DFT results

V7S8 in P-1 by r2SCAN => calculated band gap 0.3 eV
AlRhF6 (aluminum rhodium fluoride) in R-3, (01-12) face by r2SCAN => ionization energy 8.3 eV
TlLu7Ge4O20 in P1 by r2SCAN => calculated band gap 2.8 eV
NaTl2Ba(BO3)3 in R3 by HSE06 => calculated least direct gap 2.41 eV
π-germanium monosulfide in P2_13 by HSE06 => calculated band gap 2.0 eV; vs measured: GeS (orthorhombic, Pnma): band gap = 1.74 eV (4.2 K)
Ba3Ni2O6 (barium nickel oxide) in I4/mmm by r2SCAN => shear modulus 51 GPa, Young's modulus 131 GPa
Fe-Pt-Ga compound FePtGa2 in P2_1 by r2SCAN => formation energy -0.3 eV per atom
La16Al7N12 (lanthanum aluminum nitride) in P-3m1 by LDA => density 6.30 g/cm³, energy above competing phases 77 meV/atom, states at Fermi level 0.38 per eV per atom
La3Ga3Mo2O12 in Ia-3d by HSE06 => calculated least direct gap 2.30 eV, calculated band gap with spin-orbit coupling 2.28 eV
lithium gallium selenide(010) in Pna2_1 by r2SCAN => surface energy 0.4 J/m²
BiW2S4Cl3(2-1-12) in P312 by r2SCAN => surface energy 0.8 J/m²
Y2MgTe4 (yttrium magnesium telluride) in Pnma by r²SCAN+rVV10 => formation energy -1.5 eV per atom
Be3BN3 in P6_3/mmc by r2SCAN => calculated least direct gap 4.26 eV
LiMg5Nb5O17(SO4) in P1 by r²SCANh => density 3.87 g/cm³, energy above competing phases 82 meV/atom
Sr4MgV3O13 (strontium magnesium vanadium oxide) in P-1 by r²SCAN+U => density 3.89 g/cm³, energy above competing phases 75 meV/atom
K3Co5O10 (potassium cobalt oxide) in C222_1, (130) face by r²SCAN+U+rVV10 (remark: perhaps lowered by a distortion) => surface energy 1.4 J/m²
Ba3TiO5 (barium titanium oxide) in P4/ncc by the study of doping limits (r²SCAN, against HSE06's band edges) => p-type doping limit above the valence-band top 0.76 eV, n-type doping limit below the conduction-band bottom -0.02 eV
KBaInP2 (potassium barium indium phosphide) in Pbcm by r²SCAN+rVV10 => magnetic moment 0.0 μB per atom
TaGeSi in P4/nmm, (001) surface by r2SCAN => work function 4.4 eV
MgAl26As26Te in F-43m by r²SCANh => density 3.73 g/cm³, energy above competing phases 27 meV/atom
BiPtSe (bismuth platinum selenide) in P2_13 by PBEsol => shear modulus 36 GPa, Young's modulus 96 GPa
Ti3SiN2 in P6_3/mmc, neutral vacancy on the N sublattice by r2SCAN => change of the net moment by a vacancy 0.00 μB
Gd3Ir2Te (gadolinium iridium telluride) in Pmn2_1 by r²SCAN+rVV10 => volume 24 Å³ per atom
PbAu8O3(SeO3)7 in P1 by optB86b-vdW => magnetic moment 0.0 μB per atom